First-principles data

Within optB88-vdW, Mg2Pd5Ag3Au2 (Cm) (at 2.5 GPa) is found to have a mean density of states in a window of roughly ±0.4 eV centred on EF of 0.355 states/eV per atom.

Within rev-vdW-DF2, trigonal ordered Ge0.375Si0.625C (P3m1) is found to have a mean density of states in a window of roughly ±0.4 eV centred on EF of 0.212 states/eV per atom.

trigonal Cr3NbHf2N6 (P3m1) (at a pressure of 10 GPa) was studied in rMGGAC (remark: doubtful), where its mean density of states in a window of roughly ±0.4 eV centred on EF equals 0.256 states/eV per atom, its spin polarization near EF equals -2.18 % and its maximum spin magnetic moment on a single atom equals 2.584 μB.

Within hybrid DFT (HSE06), cubic Mn4Rh4Ir3RuSi4 (P-43m) is found to have a mean density of states in a window of roughly ±0.4 eV centred on EF of 0.116 states/eV per atom, a spin polarization near EF of 74.88 % and a maximum spin magnetic moment on a single atom of 4.065 μB.

Within rSCAN, trigonal SbSeBr (P3m1) (ordered, space group P3m1, 12% unlike pairs) is found to have a mean density of states in a window of roughly ±0.4 eV centred on EF of 0.386 states/eV per atom.

trigonal Hf3TaSe8 (P-3m1) was studied in DFT (LDA), where its mean density of states in a window of roughly ±0.4 eV centred on EF equals 0.261 states/eV per atom.

monoclinic Hf8Ni4As3P (Cm) was studied in DFT-PBEsol, where its mean density of states in a window of roughly ±0.4 eV centred on EF equals 0.657 states/eV per atom.

monoclinic Ta2IrNi8 (C2/m) ((001)-plane biaxial strain: +1.5%) was studied in hybrid DFT (HSE06), where its mean density of states in a window of roughly ±0.4 eV centred on EF equals 0.580 states/eV per atom.

cubic TiMo15 (Pm-3m) was studied in DFT (r2SCAN) (remark: doubtful), where its mean density of states in a window of roughly ±0.4 eV centred on EF equals 0.498 states/eV per atom.

Within DFT-PBEsol, rhombohedral MgPd4O8 (R-3m) (remark: doubtful: the cells may differ in a second way, such as a distortion that only some of them made, so their differences needn't come from the stated change) is found to have a mean density of states in a window of roughly ±0.4 eV centred on EF of 0.619 states/eV per atom.

orthorhombic MnPt (Pmma) was studied in MVS, where its mean density of states in a window of roughly ±0.4 eV centred on EF equals 0.353 states/eV per atom and its maximum spin magnetic moment on a single atom equals 4.104 μB. In experiments on MnPt (P4/mmm), the ordered moment is 4.3 μB (for Mn, atomically ordered).

trigonal MnTiSb2 (P-3m1) (parallel magnetic moments) was studied in DFT (r2SCAN), where its mean density of states in a window of roughly ±0.4 eV centred on EF equals 0.453 states/eV per atom, its spin polarization near EF equals 9.35 % and its maximum spin magnetic moment on a single atom equals 3.933 μB.

Within DFT (r2SCAN), monoclinic HfTaTi2O8 (C2/m) is found to have a mean density of states in a window of roughly ±0.4 eV centred on EF of 0.240 states/eV per atom, a spin polarization near EF of 80.08 % and a maximum spin magnetic moment on a single atom of 0.431 μB.

Within DFT (r2SCAN), tetragonal Au2Sn3Pb (P-4m2) (remark: doubtful: the k-mesh, or the interpolation on it, may be too coarse) is found to have a mean density of states in a window of roughly ±0.4 eV centred on EF of 0.540 states/eV per atom.

monoclinic Sr2Mg2SiGa (P21/m) was studied in HISS, where its mean density of states in a window of roughly ±0.4 eV centred on EF equals 0.312 states/eV per atom.

trigonal Sn5Ge10Pb (P3m1) was studied in vdW-DF-C09, where its mean density of states in a window of roughly ±0.4 eV centred on EF equals 0.121 states/eV per atom.